First-principles data

formula	system	method	remark	transition level above valence band of 4H-SiC (+1/0) [eV]	transition level below conduction band of 4H-SiC (+1/0) [eV]	transition level above valence band of amorphous SiO2 (+1/0) [eV]	transition level below conduction band of amorphous SiO2 (+1/0) [eV]
Al on Si's site near the interface of SiO2 on the polar faces of 4H-SiC	1.4 Å into the 4H-SiC from interface 2, the C face, (000-1), of 4H-SiC against SiO2, at a site bonded to 4 C	HSE06 hybrid DFT	one site in one model; one charge is only metastable; includes a wider rearrangement of the stack; this method missed its lab check	-0.88	4.01	1.49	5.98